Calculated properties

Within HSE06+rVV10 on r2SCAN+rVV10 geometries, Ga single atom on pristine 1T-phase HfS2 monolayer, free-standing (remark: not checked against measurements; may not be converged) is found to have a penetration barrier through the sheet from the landing site of 4.31 eV. Within optB88-vdW//rev-vdW-DF2, AlH2Cl* → AlHCl* + H* on the Al-terminated θ-CuAl2(001) surface (remark: this method puts whole depositions too far uphill) is found to have a reaction energy for separately adsorbed reactants and products of 0.03 eV. a V_O–2H complex near the a-SiO2/a-InGaZnO4 interface in model 2 (d_int = 5.7 Å (in a-SiO2, from interface #2)) was studied in HSE06 hybrid DFT (remark: one site in one model), where its spin-only total magnetic moment of the supercell, charge state 0 equals 0.00 Bohr magnetons. Within r2SCAN+rVV10//rev-vdW-DF2, the reaction CNH* → CN* + H* on Mo(110) (remark: the same calculation in rev-vdW-DF2 missed its lab check) is found to have an energy barrier for the surface reaction from the adsorbed initial state of 0.99 eV.